Simulation summary

When MnRu$_{3}$ (P6$_{3}$/mmc) is calculated with r²SCAN, the Curie temperature is 1250 K, the mean field temperature is 1430 K, the Curie Weiss temperature is 1430 K and the magnon bandwidth is 310 meV.